| Formula | Space group | System | Theory | Remark | Result |
|---|---|---|---|---|---|
| CaAg2Se2 | P-3m1 | on the lattice of SrAg2Se2 | r2SCAN | doubtful | static k value 21.2 |
| L12 CrPd3 | Pm-3m | +4.5% shear strain between [110] and [001] | r2SCAN | not the ground state | mean nearest-neighbour distance 2.708 Å; minimum distance from Cr to its nearest neighbors 2.708 Å; longest Cr bond length in the first coordination shell 2.796 Å |
| Cs2K2ZnSb2 | R-3m | - | SOGGA | - | bulk modulus B_0 12 GPa |
| InGa4PAs4 | R3m | - | r²SCAN+D4 | - | formation energy from the elements -0.41 eV/atom |
| Ga5N4Sb | Imm2 | - | r2SCAN | - | crystallographic density D_x 6.307 g/cm3; mean nearest-neighbour distance 2.039 Å; lattice parameter along the a axis 3.198 Å; length of lattice vector b 18.30 Å; unit cell dimension c 4.736 Å; average distance from the Sb site to its 4 nearest neighbors 2.696 Å |
| MgAs2 | I4122 | +1.8% shear strain between [110] and [001] | DSH | - | calculated E_g 1.54 eV |
| VNi5 | F-43m | - | PBEsol | - | wavenumber of the lowest-lying optical phonon at the Brillouin zone centre (negative if imaginary) 46.43 cm^-1 |
| Cd2Zn3SSe4 | R3m | -4.5% biaxial strain in the (11-20) plane | PET-OMat-S+D3(BJ) (machine-learned potential) | without LO-TO splitting | highest optical phonon frequency at Γ 334 cm^-1 |
| Zr4O2SbS | P-6m2 | - | PBEsol | - | wavenumber of the lowest-lying optical phonon at the Brillouin zone centre (negative if imaginary) 88.62 cm^-1; phonon-limited basal-plane resistivity at room temperature 99.90 μΩ·cm; electron-phonon coupling strength λ 0.915; electron MFP at room temperature 2.406 nm |
| TiRu2MoN4 | P3m1 | - | vdW-DF-cx | doubtful: it includes the strain energy of another functional's geometry | formation energy from the elements -0.51 eV/atom |
| BaSrNi2O6 | Fm-3m | - | LAK | doubtful | magnetization M 0.25 μB per atom |
| Zr3S3Se2Te | P3m1 | - | optB86b-vdW | - | calculated E_g 0.00 eV |